## MoWS4(001) (space group Pnma), against: TiO2
r2SCAN+rVV10 results
semilocal ionisation energy: 5.40 eV
semilocal electron affinity: 4.37 eV

## Ca2NF(101) (space group I41/amd)
r2SCAN meta-GGA results
remark: about 0.7 eV more on a face of like energy
semilocal ionisation energy: 2.13 eV
semilocal electron affinity: -0.08 eV

## SnSe2O8(10-10) (space group P-3)
r2SCAN+rVV10 results
semilocal ionisation energy: 9.34 eV
semilocal electron affinity: 6.52 eV

## AsPS3(010) (space group P21/c), against: water
r2SCAN+rVV10 results
semilocal ionisation energy: 5.92 eV
semilocal electron affinity: 3.72 eV